Compound & Space group & System & Method & Result \\
\hline
Ti2Rh & I4/mmm & Sb substituting for Ti, 1 in 18 & r2SCAN & lattice parameter a 3.052 Å; cell length c 9.922 Å; average bond length at the dopant site (14 nearest neighbors) 2.938 Å; volumetric strain based on volume per atom 1.050 % \\
MgCd2HgTe4 & Amm2 & Ga substituting for Cd, 1 in 8 & r2SCAN & lattice parameter a 4.649 Å; b-axis lattice constant 9.203 Å; cell length c 13.06 Å; average bond length at the dopant site (4 nearest neighbors) 2.767 Å; volumetric strain based on volume per atom -0.077 % \\
intermetallic Nb$_{5}$Mo & P4/mmm & manganese incorporated on the niobium sublattice (site 1 of 3), 1 in 20 & r2SCAN & lattice parameter a 3.242 Å; cell length c 9.837 Å; average bond length at the dopant site (8 nearest neighbors) 2.754 Å; volumetric strain based on volume per atom -1.723 % \\
Cr1 In2 O8 Sb1 & Cmmm & sulfur incorporated on the oxygen sublattice (next to 1 Cr), 1 in 16 & r2SCAN & lattice parameter a 6.827 Å; b-axis lattice constant 6.805 Å; cell length c 6.306 Å; mean nearest-neighbor distance d$_{NN}$ of the dopant site 2.137 Å; volumetric strain based on volume per atom 4.724 % \\